Calculated properties

the gas-phase dissociative electron attachment e⁻ + BiH3 → BiH2 + H⁻ was studied in PBE0-D3(BJ)//ωB97X-D3(BJ) (remark: not checked against measurements), where its thermodynamic energy threshold E_thr at 0 K equals 1.84 eV.

Within r²SCAN+rVV10, zinc blende AlN with Ca on 8.33% of the cation sites and Hf on 8.33% of the cation sites (stress-free, one quasi-random Al40Ca4Hf4N48 cell) is found to have an average volume per cation of 22.48 Å^3.

Within DD-r²SCAN, an oxygen divacancy in hexagonal GeO₂ (most stable geometry for each charge state) (remark: its two charges lie on unlike sites or axes; not checked against measurements) is found to have an acceptor ionization energy (0/−) of 6.67 eV, a pressure coefficient of the (0/-1) transition level relative to the valence band maximum of 55 meV/GPa and a pressure coefficient of E_C − ε(0/-1) of -7 meV/GPa.

Within r²SCAN, an O atom (neighbours Ga at 1.82 Å (which has 4 O), In at 2.11 Å (6 O), In at 2.21 Å (4 O); 2.77 Å from the defect) at interstitial H (charge -1; as H on metal; nearest metals In at 1.7 Å, Zn at 2.8 Å, In at 3.1 Å, Ga at 3.2 Å and Ga at 3.2 Å) in amorphous multicomponent oxide with In, Ga and Zn cations in a mole ratio of 3:2:1 (remark: such values missed their lab check; a learned potential made the glass; usually not the lowest form at this charge; the sign means little, as η is near 1) is found to have a ¹⁷O C_Q of -3.78 MHz and a quadrupolar asymmetry parameter η_Q of 0.93.